Simulation summary

Within detailed balance with unit sticking on RPBE//rev-vdW-DF2, HCN on Pt(111) (remark: the same calculation in rev-vdW-DF2 missed its lab check on binding energies) is found to have a log₁₀ of the desorption rate coefficient in s⁻¹ at 200 °C of 12.1, a log₁₀ of the desorption rate coefficient in s⁻¹ at 300 °C of 12.8 and a log₁₀ of the desorption rate coefficient in s⁻¹ at 400 °C of 13.3.
BH3 on Rh(100) was studied in detailed balance with unit sticking on r2SCAN+rVV10//rev-vdW-DF2 (remark: the same calculation in rev-vdW-DF2 missed its lab check on binding energies), where its log₁₀ of the desorption rate coefficient in s⁻¹ at 200 °C equals -19.4, its log₁₀ of the desorption rate coefficient in s⁻¹ at 300 °C equals -13.2 and its log₁₀ of the desorption rate coefficient in s⁻¹ at 400 °C equals -8.9.
Al(N(CH3)2)2(Me-amd) adsorbed on Al-terminated θ-CuAl2(001) (Me-amd: N,N'-dimethylacetamidinate) was studied in detailed balance with unit sticking on optB88-vdW//rev-vdW-DF2 (remark: the same calculation in rev-vdW-DF2 missed its lab check on binding energies), where its log₁₀ of the desorption rate coefficient in s⁻¹ at 300 °C equals 0.7.
SiCl3F on the Ni/Si-terminated NiSi(010) surface (b < a < c setting) was studied in detailed balance with unit sticking on r2SCAN+rVV10//rev-vdW-DF2 (remark: the same calculation in rev-vdW-DF2 missed its lab check on binding energies), where its log₁₀ of the desorption rate coefficient in s⁻¹ at 200 °C equals 12.0, its log₁₀ of the desorption rate coefficient in s⁻¹ at 300 °C equals 12.6 and its log₁₀ of the desorption rate coefficient in s⁻¹ at 400 °C equals 13.0.